When monoclinic ScGaAl₂N₄ in #12 is calculated with DFT-r2SCAN, the calculated lowest direct band-gap energy E_dir is 2.570 eV.
When tetragonal HfTiGa₄Al₆ in #121 is calculated with DFT-HSE06, the average DOS within approximately ±0.4 eV of the Fermi level is 0.311 states/eV per atom.
We ran DFT-r2SCAN on hexagonal Mn₂Co₃Si in #194 and found that its total magnetic moment per atom is 2.07 μB/atom.
We ran DFT-r2SCAN on tetragonal Ti₃ZrO₈ in #111 and found that its V/N is 10.2 Å³/atom.